Computed values

At the HSE06 level, the Cl(O)–Cl(O) pair in corundum (Al₂O₃) (charge +1, spin 1/2, about C1 symmetry, nucleus: Cl with 3 Al at 2.13 to 2.28 Å, part of the defect, 2.86 Å from the atom with the most spin) (remark: this charge is never the stable one; the isotropic part lacks core polarization; in a test radical the isotropic part was over 25% off the all-electron value) shows an isotropic ³⁵Cl hyperfine coupling a of 2.32 MHz and an axial ³⁵Cl hyperfine coupling b (A∥ = a + 2b) of 0.16 MHz.
At the DD-PBE0 on HSE06 geometries level, Clᵢ in Si (charge 0, spin 1/2, about C2 symmetry, nucleus: Cl with 2 Si at 2.17 Å, part of the defect, 2.17 Å from the atom with the most spin) (remark: the cell is far too small for this state; sensitive to the k-mesh; the isotropic part lacks core polarization) shows an isotropic ³⁵Cl hyperfine coupling a of 38.3 MHz and an axial ³⁵Cl hyperfine coupling b (A∥ = a + 2b) of -0.96 MHz.
At the HSE06 level, the Cl(C)–Ti(Si) pair in 4H-SiC (space group P6₃mc, hexagonal) (4H polytype, charge +1, spin 1, on the quasi-cubic site of C and the quasi-cubic site of Si, about Cs symmetry, nucleus: Cl with 3 Si at 2.24 to 2.57 Å and 1 Ti at 2.41 Å, part of the defect, 2.41 Å from the atom with the most spin) (remark: the ground state is unsure; the isotropic part lacks core polarization; in a test radical the isotropic part was over 25% off the all-electron value) shows an isotropic ³⁵Cl hyperfine coupling a of 37.3 MHz and an axial ³⁵Cl hyperfine coupling b (A∥ = a + 2b) of 0.62 MHz.